1. NaAu(CN3S2)2·3H2O (P-1): DFT-HSE06 calculated band gap 2.82 eV